Simulation summary

formula  system  functional  remark  result
Ag at the fcc Cu Σ5 (310)[001] symmetric tilt GB  optimal segregation site, A = 0.81 nm² per solute atom  r²SCAN  -  shortest Ag-Cu distance from the solute 2.66 Å; Bader charge of the Ag solute -0.03 e; Voronoi volume of the Ag solute 14.8 Å³
Ag at the Cu(111)/TaN(0001) coincidence interface with N-terminated WC-type TaN  solute at its lowest-energy site, one per 0.66 nm², with TaN strained -0.6% and -0.6% to fit a 4:3 surface-cell match at 30° rotation  r²SCAN  an idealized interface, with no sites tried inside the TaN  shortest Ag-Cu distance from the solute 2.58 Å; Bader charge of the Ag solute -0.16 e; Voronoi volume of the Ag solute 12.4 Å³
Ag at the Cu(111)/C-terminated 3C-SiC(-1-1-1) coincidence interface  solute at its lowest-energy site, one per 0.72 nm², with SiC strained -1.4% and -1.4% to fit a 13:9 surface-cell match at 13.9° rotation  r²SCAN  an idealized interface, with no sites tried inside the SiC  shortest Ag-Cu distance from the solute 2.56 Å; Bader charge of the Ag solute -0.16 e; Hirshfeld magnetic moment of the Ag solute 0.00 μB; Voronoi volume of the Ag solute 12.4 Å³